DFT results

Task: estimate the transition-state theory on rev-vdW-DF2//r²SCAN+rVV10 result for the reaction C6H5* + H2 → C6H6 + H* at a full inhibitor layer of benzenethiol (bound by PhSH → C6H5* + S* + ½ H2; 2.0 per nm²) on clean Mo(110) surface (cell footprint 1.54 nm², gas pressure set to 10 Pa) (remark: r2SCAN+rVV10 missed its lab check on layers' densities and losses).
Answer: −kB d ln k_des/d(1/T) of the gaseous product at 250 °C 2.19 eV and decadic logarithm of the rate constant for release of the gaseous product from the surface in s⁻¹ at 250 °C -3.7

Q: What does transition-state theory on rev-vdW-DF2//r²SCAN+rVV10 give for the reaction OH* + BuPO3H2 → O2P(OH)Bu* + H2O (BuPO3H2 = butylphosphonic acid) on native cobalt oxide, modelled as wurtzite CoO(0001) with 5.7 bridging OH/nm² (cell footprint 1.40 nm², gas pressure set to 10 Pa) (remark: not checked against measurements; an upper limit; this method nearly closes the oxide's gap; with estimated vibrations)?
A: The −kB d ln k_des/d(1/T) of the gaseous product at 250 °C is 1.09 eV and the decadic logarithm of the rate constant for release of the gaseous product from the surface in s⁻¹ at 250 °C is 5.5.

Q: What does transition-state theory on r²SCAN+rVV10 give for the reaction O-H* + Ru(EtCp)2 → O-Ru(EtCp)* + EtCpH (Ru(EtCp)2 = bis(ethylcyclopentadienyl)ruthenium) on amorphous MoO₃, OH coverage 4.1 nm⁻² (native MoOx model) (cell footprint 1.46 nm², gas pressure set to 10 Pa) (remark: not checked against measurements; one patch of a glass that a learned potential made)?
A: The −kB d ln k_des/d(1/T) of the gaseous product at 250 °C is 1.03 eV, the log10 of the prefactor of desorption of the gaseous product in s⁻¹ at 250 °C is 18.7 and the decadic logarithm of the rate constant for release of the gaseous product from the surface in s⁻¹ at 250 °C is 8.8.

Q: What does transition-state theory on ωB97M-V//r²SCAN+rVV10 give for the reaction OH* + EtOH → OEt* + H2O (EtOH = ethanol) on amorphous HfO2 with 6.7 OH per nm² (1.19 nm² cell, gas at 10 Pa) (remark: not checked against measurements; one patch of a glass that a learned potential made)?
A: The −kB d ln k_des/d(1/T) of the gaseous product at 250 °C is 0.87 eV and the decadic logarithm of the rate constant for release of the gaseous product from the surface in s⁻¹ at 250 °C is 8.0.

Task: estimate the transition-state theory on ωB97M-V//r²SCAN+rVV10 result for the reaction OH* + AcOH → OAc* + H2O (AcOH = acetic acid) on model SiOCH: methylated a-SiO₂, 2.8 Si-CH₃ nm⁻², 1.4 OH nm⁻² (cell footprint 1.45 nm², gas pressure set to 10 Pa) (remark: not checked against measurements; a lower, reacted state exists; one patch of a glass that a learned potential made; the slab may have a lower form).
Answer: −kB d ln k_des/d(1/T) of the gaseous product at 250 °C 0.26 eV and decadic logarithm of the rate constant for release of the gaseous product from the surface in s⁻¹ at 250 °C 12.6

Task: estimate the transition-state theory on rev-vdW-DF2//r²SCAN+rVV10 result for the reaction OH* + PhCOOH → C7H5O2* + H2O (PhCOOH = benzoic acid) on amorphous Al₂O₃ surface with an OH density of 7.2 nm⁻² (cell footprint 1.11 nm², gas pressure set to 10 Pa) (remark: not checked against measurements; one patch of a glass that a learned potential made; other bonds change too; the slab has a lower form; with estimated vibrations).
Answer: −kB d ln k_des/d(1/T) of the gaseous product at 250 °C 0.37 eV and decadic logarithm of the rate constant for release of the gaseous product from the surface in s⁻¹ at 250 °C 12.2

Q: What does transition-state theory on HSE06-D3(BJ)//r²SCAN+rVV10 give for the reaction N-H* + MoO2Br2 → N-MoO2Br* + HBr on AlN(0001) fully covered by NH₂ and NH₃ in a 3:1 ratio, one per top Al site (cell footprint 1.00 nm², gas pressure set to 10 Pa) (remark: not checked against measurements; the adsorbed by-product has given its proton to another atom; the polar slab has an unscreened field)?
A: The −kB d ln k_des/d(1/T) of the gaseous product at 250 °C is 0.58 eV and the decadic logarithm of the rate constant for release of the gaseous product from the surface in s⁻¹ at 250 °C is 10.2.

Task: estimate the transition-state theory on optB88-vdW//r²SCAN+rVV10 result for the reaction [C2H3O2]* + Mo(PhEt)2 → [C2H3O2]Mo(PhEt)* + PhEt (Mo(PhEt)2 = bis(ethylbenzene)molybdenum) at a full inhibitor layer of acetic acid (bound by AcOH → C2H3O2* + ½ H2; 5.6 per nm²) on clean TiN (100) facet (cell footprint 1.78 nm², gas pressure set to 10 Pa) (remark: not checked against measurements; with estimated vibrations).
Answer: −kB d ln k_des/d(1/T) of the gaseous product at 250 °C 0.67 eV and decadic logarithm of the rate constant for release of the gaseous product from the surface in s⁻¹ at 250 °C 9.7

Q: What does transition-state theory on rev-vdW-DF2//r²SCAN+rVV10 give for the reaction OH* + EtOH → OEt* + H2O (EtOH = ethanol) on amorphous Ta₂O₅ surface with an OH density of 4.7 nm⁻² (cell footprint 1.27 nm², gas pressure set to 10 Pa) (remark: not checked against measurements; one patch of a glass that a learned potential made; the slab has a lower form)?
A: The −kB d ln k_des/d(1/T) of the gaseous product at 250 °C is 0.41 eV and the decadic logarithm of the rate constant for release of the gaseous product from the surface in s⁻¹ at 250 °C is 11.8.

Q: What does transition-state theory on rev-vdW-DF2//r²SCAN+rVV10 give for the reaction N-H* + RuCp2 → N-Ru(C5H5)* + CpH (RuCp2 = bis(cyclopentadienyl)ruthenium) on NH₂/NH-terminated amorphous Si₃N₄ (4.3 NH₂/nm², 4.3 NH/nm²) (cell footprint 1.16 nm², gas pressure set to 10 Pa) (remark: not checked against measurements; its edge-sharing tetrahedra may be unusually reactive; one patch of a glass that a learned potential made; the slab has a lower form)?
A: The −kB d ln k_des/d(1/T) of the gaseous product at 250 °C is 0.74 eV and the decadic logarithm of the rate constant for release of the gaseous product from the surface in s⁻¹ at 250 °C is 11.3.

Q: What does transition-state theory on rev-vdW-DF2//r²SCAN+rVV10 give for the reaction O-H* + TiCl4 → O-TiCl3* + HCl on amorphous TiO2 with 4.1 OH per nm² (1.46 nm² cell, gas at 10 Pa) (remark: not checked against measurements; one patch of a glass that a learned potential made)?
A: The −kB d ln k_des/d(1/T) of the gaseous product at 250 °C is 0.30 eV and the decadic logarithm of the rate constant for release of the gaseous product from the surface in s⁻¹ at 250 °C is 12.3.

Q: What does transition-state theory on optB88-vdW//r²SCAN+rVV10 give for the reaction Si-H* + SiH3Cl → Si-Cl* + SiH4 on Si(110) surface with each topmost Si atom capped by one hydrogen atom (cell footprint 1.25 nm², gas pressure set to 10 Pa) (remark: not checked against measurements)?
A: The −kB d ln k_des/d(1/T) of the gaseous product at 250 °C is 0.07 eV and the decadic logarithm of the rate constant for release of the gaseous product from the surface in s⁻¹ at 250 °C is 12.0.

Q: What does transition-state theory on optB88-vdW//r²SCAN+rVV10 give for the reaction [S]* + Mo(CO)6 → [S]Mo(CO)5* + CO at a full inhibitor layer of benzenethiol (bound by PhSH → C6H5* + S* + ½ H2; 2.0 per nm²) on clean W(110) surface (cell footprint 1.48 nm², gas pressure set to 10 Pa) (remark: not checked against measurements; with estimated vibrations)?
A: The −kB d ln k_des/d(1/T) of the gaseous product at 250 °C is 1.60 eV and the decadic logarithm of the rate constant for release of the gaseous product from the surface in s⁻¹ at 250 °C is 2.6.

Q: What does transition-state theory on HSE06-D3(BJ)//r²SCAN+rVV10 give for the reaction O-H* + Ru(EtCp)2 → O-Ru(EtCp)* + EtCpH (Ru(EtCp)2 = bis(ethylcyclopentadienyl)ruthenium) on amorphous InGaZnO4 with 6.9 OH per nm² (1.16 nm² cell, gas at 10 Pa) (remark: not checked against measurements; one patch of a glass that a learned potential made; the slab has a lower form)?
A: The −kB d ln k_des/d(1/T) of the gaseous product at 250 °C is 1.49 eV and the decadic logarithm of the rate constant for release of the gaseous product from the surface in s⁻¹ at 250 °C is 5.0.

Q: What does transition-state theory on rev-vdW-DF2//r²SCAN+rVV10 give for the reaction Ru(tmm)(CO)3 → Ru(tmm)(CO)2* + CO (Ru(tmm)(CO)3 = tricarbonyl(trimethylenemethane)ruthenium) at a full inhibitor layer of (dimethylamino)trimethylsilane (bound by SiMe3(NMe2) + H* → SiC3H9* + C2H7N; 2.5 per nm²) on amorphous Si2N2O with 1.7 NH2, 3.4 OH and 3.4 NH per nm² (1.18 nm² cell, gas at 10 Pa) (remark: not checked against measurements; a spectator ligand has slipped on or left its metal; its edge-sharing tetrahedra may be unusually reactive; one patch of a glass that a learned potential made; the slab has a lower form; with estimated vibrations)?
A: The −kB d ln k_des/d(1/T) of the gaseous product at 250 °C is 0.09 eV and the decadic logarithm of the rate constant for release of the gaseous product from the surface in s⁻¹ at 250 °C is 12.5.